First-principles data

Formula	Case	Theory	Remark	Result
bare Cu(111) surface	reaction CoCp(CO)2 → Co(C5H5)(CO)* + CO* (CoCp(CO)2 = dicarbonyl(cyclopentadienyl)cobalt), 0.88 nm² supercell	r2SCAN+rVV10	not checked against measurements; a structure isn't fully relaxed	reaction energy from the separated reactants to the adsorbed products -1.54 eV
a-HfO2 (OH coverage 6.7 nm⁻²) after O-H(surf) + Ru(PhEt)(Et-chd)(g) → O-Ru(PhEt)(Et-chd·H)(surf)	reaction Ru(PhEt)(Et-chd·H)* + H2 → RuH(PhEt)(Et-chd·H)* + H* (with that H on an atom that held the fragment), 1.19 nm² supercell	ωB97M-V//r2SCAN+rVV10	not checked against measurements; one patch of a glass that a learned potential made; the precursor's own reaction is doubtful	reaction energy from the separated reactants to the adsorbed products 1.23 eV
methylated amorphous SiO2 (a model of SiOCH), with 2.8 Si-CH3 and 1.4 OH per nm²	reaction Co(CO)3(NO) → Co(CO)2(NO)* + CO at a full inhibitor layer of (dimethylamino)trimethylsilane (bound by SiMe3(NMe2) + H* → SiC3H9* + C2H7N; 0.7 per nm²), 1.45 nm² cell	rev-vdW-DF2//r2SCAN+rVV10	not checked against measurements; one patch of a glass that a learned potential made; the slab may have a lower form	reaction energy from the separated reactants to the adsorbed products 1.01 eV; reaction energy from the separated reactants to the separated products 1.15 eV
amorphous Si3N4 with 4.3 NH2 and 4.3 NH per nm², carrying the product of RuCpEt(CO)2 → RuC9H10O2* (with new covalent bonds)	reaction Ru(C5H5)Et(CO)2* + H2 → RuH(C5H5)(CO)2* + C2H6, 1.16 nm² cell	rev-vdW-DF2//r2SCAN+rVV10	not checked against measurements; its edge-sharing tetrahedra may be unusually reactive; one patch of a glass that a learned potential made; the reference surface relaxed to a lower form; the slab has a lower form	reaction energy from the separated reactants to the adsorbed products 1.40 eV; reaction energy from the separated reactants to the separated products 1.88 eV; ΔEr for non-interacting reactants going to non-interacting products, with the surface annealed -0.70 eV; by-product desorption energy 0.47 eV
amorphous Al2O3 with 7.2 OH per nm²	reaction Ru(acac)3 → Ru(acac)2* + acac* (Ru(acac)3 = tris(acetylacetonato)ruthenium), 2.22 nm² cell	HSE06-D3(BJ)//r2SCAN+rVV10	not checked against measurements; one patch of a glass that a learned potential made; the slab has a lower form	reaction energy from the separated reactants to the adsorbed products -0.39 eV
bare W(110) surface	reaction Mo(CO)6 → Mo(CO)5* + CO* at a full inhibitor layer of (dimethylamino)dimethyl(octyl)silane (bound by SiMe2(nOct)(NMe2) → SiC11H26N* + CH3*; 1.3 per nm²), less one molecule per cell,, 1.48 nm² supercell	rev-vdW-DF2//r2SCAN+rVV10	not checked against measurements	reaction energy from the separated reactants to the adsorbed products -4.77 eV
clean TiN(100) surface	reaction [C4H9S]* + MoO2(acac)2 → acac* + [C4H9S]MoO2(acac) (MoO2(acac)2 = bis(acetylacetonato)dioxomolybdenum) at a full inhibitor layer of butanethiol (bound by BuSH → C4H9S* + ½ H2; 5.6 per nm²), less one molecule per cell,, 1.78 nm² supercell	rev-vdW-DF2//r2SCAN+rVV10	not checked against measurements; other bonds change too; the reference layer relaxed to a lower form	reaction energy from the separated reactants to the separated products 0.88 eV
amorphous MoO3 slab with a surface OH density of 4.1 per nm², modeling the native oxide on molybdenum	reaction Ru(EtCp)2 → C14H17Ru* + H* (by C-H scission, and then H2O leaves to the gas; Ru(EtCp)2 = bis(ethylcyclopentadienyl)ruthenium) at a full inhibitor layer of butanethiol (bound by BuSH + OH* → C4H9S* + H2O; 4.1 per nm²), less one molecule per cell,, 1.46 nm² supercell	HSE06-D3(BJ)//r2SCAN+rVV10	not checked against measurements; its electronic state is in doubt; one patch of a glass that a learned potential made	reaction energy from the separated reactants to the adsorbed products -0.04 eV; reaction energy from the separated reactants to the separated products 1.50 eV
bare Pt(111) surface	reaction MoO2(acac)2 → MoO(acac)2* + O* (MoO2(acac)2 = bis(acetylacetonato)dioxomolybdenum), 1.67 nm² supercell	rev-vdW-DF2//r2SCAN+rVV10	not checked against measurements; its electronic state is in doubt	reaction energy from the separated reactants to the adsorbed products -1.17 eV
bare Ta(110) surface	reaction SiMe3(NMe2) → SiMe3* + NMe2* (SiMe3(NMe2) = (dimethylamino)trimethylsilane), 1.23 nm² supercell	optB88-vdW//r2SCAN+rVV10	not checked against measurements	reaction energy from the separated reactants to the adsorbed products -1.85 eV
amorphous WO3 with 4.1 OH/nm² (model of the native oxide on W)	reaction Mo(cht)(CO)3 → Mo(cht)(CO)2* + CO (Mo(cht)(CO)3 = tricarbonyl(cycloheptatriene)molybdenum), 1.46 nm² supercell	r2SCAN+rVV10	not checked against measurements; one patch of a glass that a learned potential made	reaction energy from the separated reactants to the separated products 0.56 eV; ΔEr for non-interacting reactants going to non-interacting products, with the surface annealed 0.45 eV
bare Co(0001)	reaction MoCl5 → MoCl5* (between the inhibitors) at a full inhibitor layer of ethanol (bound by EtOH → C2H5O* + ½ H2; 5.4 per nm²), 1.47 nm² cell	r2SCAN+rVV10	not checked against measurements; the inhibitors move aside, over an unknown barrier	reaction energy from the separated reactants to the adsorbed products -2.72 eV
H-passivated 4H-SiC(0001) with one H atom per top-layer Si	reaction Si-H* + Hf(MeCp)2Me(OMe) → Si-Me* + HfH(MeCp)2(OMe) (Hf(MeCp)2Me(OMe) = methoxo(methyl)bis(methylcyclopentadienyl)hafnium), 0.98 nm² supercell	r2SCAN+rVV10	not checked against measurements; on the hexagonally stacked one of this polytype's two terraces	reaction energy from the separated reactants to the adsorbed products -0.96 eV; reaction energy from the separated reactants to the separated products -0.28 eV; by-product desorption energy 0.69 eV
Si(100)-(2×1) surface with one NH2 and one H per dimer and all NH2 groups aligned on one side of the row	reaction Si-H* + MoOCl4 → Si-(MoOCl4·H)*, 1.18 nm² supercell	r2SCAN+rVV10	not checked against measurements	reaction energy from the separated reactants to the adsorbed products -0.87 eV
hexagonal-phase La2O3(0001) hydroxylated to 10.0 OH groups/nm²	reaction Ru(dmbd)(CO)3 → Ru(dmbd)(CO)2* + CO (Ru(dmbd)(CO)3 = tricarbonyl(2,3-dimethylbutadiene)ruthenium), 1.20 nm² supercell	r2SCAN+rVV10	not checked against measurements; the slab has a lower form; the surface has many forms, and lower ones may exist	reaction energy from the separated reactants to the adsorbed products -0.21 eV; reaction energy from the separated reactants to the separated products 0.05 eV; by-product desorption energy 0.26 eV
bare Ru(0001) surface	reaction Hf(MeCp)2Me(OMe) → C14H19HfO* + H* (by C-H scission; Hf(MeCp)2Me(OMe) = methoxo(methyl)bis(methylcyclopentadienyl)hafnium), 1.01 nm² supercell	r2SCAN+rVV10	not checked against measurements; other bonds change too	reaction energy from the separated reactants to the adsorbed products -3.20 eV
clean NiAl(110) surface	reaction MoCl5 → MoCl4* + Cl* at a full inhibitor layer of butanethiol (bound by BuSH → C4H9S* + ½ H2; 6.5 per nm²), 0.92 nm² supercell	rev-vdW-DF2//r2SCAN+rVV10	not checked against measurements; a surface atom is drawn up, over an unknown barrier; the inhibitors move aside, over an unknown barrier	reaction energy from the separated reactants to the adsorbed products 0.76 eV
bare Mo(110) surface	reaction WCl5 → WCl4* + Cl*, 1.12 nm² supercell	optB88-vdW//r2SCAN+rVV10	not checked against measurements; a structure isn't fully relaxed	energy change from isolated reactants to adsorbed products, surface annealed -6.68 eV
Si0.5Ge0.5(100)-(2×1), with one Cl on each dimer atom	reaction Cl* + SiH3Cl → H* + SiH2Cl2, 1.22 nm² cell	ωB97M-V//r2SCAN+rVV10 with a CCSD(T) cluster correction	not checked against measurements; one random arrangement of the alloy	reaction energy from the separated reactants to the adsorbed products -0.28 eV; reaction energy from the separated reactants to the separated products -0.12 eV; by-product desorption energy 0.16 eV
hydroxylated monoclinic ZrO2(-111), with 4.5 bridging OH per nm², carrying the product of O-H* + Ru(PhEt)(Et-chd) → O-Ru(PhEt)(Et-chd·H)*	reaction Ru(PhEt)(Et-chd·H)* + H2 → RuH(PhEt)* + Et-chd·H2, 1.33 nm² supercell	HSE06-D3(BJ)//r2SCAN+rVV10	not checked against measurements	reaction energy from the separated reactants to the adsorbed products -0.51 eV; reaction energy from the separated reactants to the separated products -0.32 eV; by-product desorption energy 0.20 eV
a-Ta2O5 (4.7 OH/nm²)	reaction O-H* + Ru(cymene)(chd) → O-Ru(chd)(cymene·H)* (Ru(cymene)(chd) = (1,3-cyclohexadiene)(p-cymene)ruthenium), 1.27 nm² supercell	optB88-vdW//r2SCAN+rVV10	not checked against measurements; one patch of a glass that a learned potential made; the slab has a lower form	reaction energy from the separated reactants to the adsorbed products -0.79 eV
wurtzite CoO(0001) with 5.7 bridging OH per nm² (a model of native cobalt oxide)	reaction O-[C3H9Si]* + Hf(NMe2)4 → O-Hf(NMe2)3* + [C3H9Si]NMe2 (Hf(NMe2)4 = tetrakis(dimethylamido)hafnium) at a full inhibitor layer of (dimethylamino)trimethylsilane (bound by SiMe3(NMe2) + H* → SiC3H9* + C2H7N; 2.8 per nm²), 1.40 nm² supercell	HSE06-D3(BJ)//r2SCAN+rVV10	not checked against measurements; other bonds change too	reaction energy from the separated reactants to the separated products 0.09 eV